Computed values

According to HSE06-D3(BJ)//r2SCAN+rVV10, the etch step (*O)3Si(NH2) + HCl(g) → (*O)2SiCl(NH2) + *OH (HCl breaking the Si-O back bond) on α-cristobalite SiO2(101) with 4.9 single silanols per nm² (1.63 nm² cell) has a calculated E_gap (thin slab, incl. surface states, before reaction) of 6.97 eV, a highest occupied level of the slab relative to the vacuum level before reaction of -8.25 eV, a pre-reaction lowest unoccupied energy level of the slab with respect to vacuum of -1.28 eV, a calculated HOMO–LUMO gap of the thin slab at the transition state, including surface states of 6.48 eV and a calculated thin-slab energy gap with the products still on the surface, taking surface states into account of 6.77 eV.